H2S adsorbate on the clean (0001) surface of titanium, associative (non-dissociative) adsorption at 0.84 nm⁻²
functional: vdW-DF2
remark: at best metastable, as a reacted form is lower in r2SCAN+rVV10
shortest bond from adsorbate S to surface Ti: 2.58 Å

ethanethiol molecule adsorbed on the clean (100) surface of TiN, associative (non-dissociative) adsorption at 0.86 nm⁻²
functional: vdW-DF2
shortest bond from adsorbate S to surface Ti: 2.80 Å